First-principles data

Formula  Symmetry  Method  Result
monoclinic BaAg(SeO3)2  C2/c, No. 15  DFT (r2SCAN)  gap slope with pressure -15.5 meV/GPa; calculated gap slope with log volume 0.43 eV; calculated least direct gap slope with log volume 0.27 eV; log moment slope with log volume 0.34; hydrostatic bulk modulus 27.9 GPa
Y6BiO12  R-3  DFT (r2SCAN)  gap slope with pressure 3.2 meV/GPa; calculated gap slope with log volume -0.49 eV; calculated least direct gap slope with log volume -0.49 eV; log moment slope with log volume 0.15; hydrostatic bulk modulus 153 GPa
monoclinic BaCoSbO5  C2/c, No. 15  r2SCAN+U  gap slope with pressure 15.1 meV/GPa; calculated gap slope with log volume -1.58 eV; calculated least direct gap slope with log volume -1.54 eV; log moment slope with log volume 0.04; hydrostatic bulk modulus 105 GPa
rhombohedral calcium nitride bromide  R-3m, No. 166  DFT (r2SCAN)  gap slope with pressure -27.7 meV/GPa; calculated gap slope with log volume 1.68 eV; calculated least direct gap slope with log volume 1.68 eV; hydrostatic bulk modulus 60.8 GPa
Lu2Mo4O15  P21/c  DFT (r2SCAN)  gap slope with pressure 4.3 meV/GPa; calculated gap slope with log volume -0.21 eV; hydrostatic bulk modulus 48.0 GPa
hexagonal Cs3Mo2Br9  P63/mmc, No. 194  r2SCAN+U+rVV10  gap slope with pressure -74.8 meV/GPa; calculated gap slope with log volume 1.15 eV; calculated least direct gap slope with log volume 1.15 eV; log moment slope with log volume 0.09; hydrostatic bulk modulus 15.3 GPa
monoclinic Co2P5O16  P2/c, No. 13  r2SCAN+U  gap slope with pressure 23.6 meV/GPa; calculated gap slope with log volume -1.20 eV; calculated least direct gap slope with log volume 0.07 eV; log moment slope with log volume 2.26; hydrostatic bulk modulus 50.7 GPa
hexagonal Gd3AlVS7  P63, No. 173  DFT (r2SCAN)  gap slope with pressure 11.8 meV/GPa; calculated gap slope with log volume -0.77 eV; calculated least direct gap slope with log volume -0.82 eV; log moment slope with log volume 0.03; hydrostatic bulk modulus 65.2 GPa